Calculated properties

compound, system, method, remark, Fermi level above the amorphous In₃GaZn₂O₈ VBM at which charge states 0 and -1 have equal formation energy [eV], E_CBM(a-In₃GaZn₂O₈) − ε(0/-1) [eV], Fermi level above the amorphous HfO₂ VBM at which charge states 0 and -1 have equal formation energy [eV], E_CBM(a-HfO₂) − ε(0/-1) [eV]
Hf-site In near the a-HfO₂/a-In₃GaZn₂O₈ interface, "a-HfO₂ side, 5.7 Å from interface 1, site with 6 O nearest neighbors", HSE06 hybrid DFT, one site in one model; one charge is only metastable; the glass itself may hold the carrier; this method missed its lab check, -0.25, 2.51, 0.22, 5.33